Simulation summary

a mean-field microkinetic model on r2SCAN+rVV10//rev-vdW-DF2 (worse than guessing on published processes) predicts that Ti(C₆H₆)₂/Si₂H₆ thermal ALD of TiSi₂ on Si/Ti-terminated C54-TiSi₂(131) (a < b < c axes) (doses: 10 Pa for 2 s then 100 Pa for 10 s, with 5 s purges) (remark: this model missed its lab check; the model has no sink for the precursor's carbon, so any that stays limits growth; saturation is unsure, as dense layers rebuild the surface; no growth of TiSi2, with solid SiC favoured; that may be false, as this functional puts deposition too far uphill) has a net areal density of Si atoms added per cycle at 100 °C of 0.00 atoms/nm², a net areal density of Ti atoms added per cycle at 100 °C of 0.00 atoms/nm², a net areal density of Si atoms added per cycle at 200 °C of 0.00 atoms/nm², a net areal density of Ti atoms added per cycle at 200 °C of 0.00 atoms/nm², a net areal density of Si atoms added per cycle at 300 °C of 0.00 atoms/nm² and a net areal density of Ti atoms added per cycle at 300 °C of 0.00 atoms/nm².